When BaGeTeO6 (P312) (at 600 K) is calculated with DFT-r2SCAN, the frequency below which phonons contribute 50% of κL is 72 1/cm and the frequency below which phonons contribute 90% of κL is 293 1/cm.
When KMg(NH)(NH2) (Pnma) is calculated with DFT-r2SCAN, the N a-axis RMS displacement at 298 K is 0.154 Å, the rms displacement of N along the b axis at 298 K is 0.126 Å, the N c-axis RMS displacement at 298 K is 0.140 Å, the H a-axis RMS displacement at 298 K is 0.243 Å, the rms displacement of H along the b axis at 298 K is 0.219 Å and the H c-axis RMS displacement at 298 K is 0.228 Å.